triclinic KPH (P1), +3% uniaxial strain along [100] | PET-OMat-S (machine-learned potential) (remark: doubtful: this method may have relaxed the cell to another structure than the given one) | energy difference ΔE with respect to the unstrained lattice 1.226 meV atom⁻¹ | uniaxial stress (tension positive) 0.475 GPa
rhombohedral ZrTi2MoN4 (R3m), -0.5% biaxial strain in the (0001) plane | PET-MAD-S 1.6 (machine-learned potential) | energy difference ΔE with respect to the unstrained lattice 0.473 meV atom⁻¹ | average of the two in-plane principal stresses (tension taken as positive) -1.508 GPa